## rhombohedral Co6Ru (R-3m, No. 166)
optB88-vdW results
DOS near EF (about ±0.4 eV): 1.330 states/eV per atom
DOS spin polarization near EF: -39.33 %
largest local spin magnetic moment μ_spin: 1.616 Bohr magnetons

## monoclinic AlRu2Sc8 (Cm, No. 8), yttrium substituting for scandium (5-fold site), 1 in 24
OFR2 results
remark: doubtful: it includes the strain energy of another functional's geometry
energy of substitution: 0.13 eV

## cubic GaScMg (F-43m, No. 216), (110) surface plane, 6.8 Å film
TM results
γ_surf: 1.28 J m-2

## cubic CrRbCs2F6 (Fm-3m, No. 225)
PET-OMat-S (machine-learned potential) results
remark: doubtful: the cell and its end members may not have kept one structure
energy relative to the composition-weighted average of Rb3CrF6 and Cs3CrF6 in their Fm-3m forms: -26.45 meV atom⁻¹

## RhMn3, (111)-oriented film, about 8 Å thick
hybrid DFT (HSE06) results
DOS near EF (about ±0.2 eV): 0.762 states/eV per atom

## rhombohedral LuNa3Cl6 (R-3, No. 148), (11-20) surface plane, 14.0 Å film
HSEsol results
computed Eg (direct): 5.893 eV

## orthorhombic rubidium permanganate (Pnma, No. 62), (001) surface plane, 7.6 Å film
DFT (r2SCAN) results
ionization potential (IP): 7.73 eV

## InGa2P2Sb (Cm)
DFT (PBEsol) results
K0: 66 GPa